{"compound": "NaIrS₂", "space_group": "P3m1, no. 156", "method": "r2SCAN", "effective mass of electrons [mₑ]": 0.39}
{"compound": "Si₉Ge₃N₁₆", "space_group": "P1, no. 1", "method": "r2SCAN", "effective mass of electrons [mₑ]": 0.50}
{"compound": "SiGeBi₂Se₆", "space_group": "P31m, no. 157", "method": "LDA", "remark": "doubtful: the gap is so narrow that the bands may be inverted", "effective mass of electrons [mₑ]": 0.11}
{"compound": "Li2SnGeSe4", "space_group": "Cm", "method": "BEEF-vdW", "effective mass of electrons [mₑ]": 0.46}
{"compound": "Rb₃MoO₃F₃", "space_group": "R3, no. 146", "method": "LDA", "effective mass of electrons [mₑ]": 2.57}
{"compound": "MgBeZn₂S₄", "space_group": "P3m1, no. 156", "method": "PBEsol", "effective mass of electrons [mₑ]": 0.23}
{"compound": "RbCdTlCl₆", "space_group": "P312, no. 149", "method": "PBEsol", "effective mass of electrons [mₑ]": 0.88}
{"compound": "NH₄At", "space_group": "Imm2, no. 44", "method": "LDA+SOC", "effective mass of electrons [mₑ]": 0.25}